Task: estimate the PBEsol+DMFT result for LaFe$_{2}$AsN (space group Cmcm, no. 63).
Answer: maximum long-time d-shell magnetic moment in the paramagnetic phase 0.561 Bohr magnetons, maximum instantaneous local moment of a d shell 1.922 Bohr magnetons and mass enhancement factor 1.702

Task: estimate the MACE-MPA-0 (machine-learned potential) result for iron-site silver in L12 Fe$_{3}$Pt (1 in 24).
Answer: energy of substitution 0.81 eV

Task: estimate the r²SCAN result for Ga$_{2}$Al$_{6}$B$_{8}$CN$_{15}$ (space group P1, no. 1).
Answer: cell parameter a 5.657 Å, lattice parameter b 5.767 Å and c-axis lattice parameter 9.784 Å

Task: estimate the TM result for NbSn2S4Se2 (space group C2/m).
Answer: electronic density of states near the Fermi level (within about 0.2 eV) 0.251 states/eV per atom

Q: What does r²SCAN give for palladium-site cobalt (12-fold site) in Pd$_{2}$Ni (space group C2/m, no. 12) (1 in 24)?
A: The electronic density of states near the Fermi level (within about 0.4 eV) is 0.830 states/eV per atom, the spin polarization around the Fermi energy is -59.79 %, the net spin magnetic moment per cell is 21.18 Bohr magnetons and the maximum local spin moment is 2.335 Bohr magnetons.

Task: estimate the HSE06+D3(BJ) result for NbSn4S8Se2 (space group P-3m1).
Answer: electronic density of states near the Fermi level (within about 0.4 eV) 0.136 states/eV per atom

Task: estimate the WC result for gold-site copper (6-fold site) in Ni$_{3}$Au$_{3}$Te$_{8}$ (space group R-3m, no. 166) (1 in 6) (remark: doubtful: it includes the strain energy of another functional's geometry).
Answer: energy of substitution -0.03 eV

Q: What does GGA-PBEsol give for lanthanum-site molybdenum in T′-La$_{2}$CuO$_{4}$ (space group I4/mmm, no. 139) (1 in 10)?
A: The energy of substitution is 4.40 eV.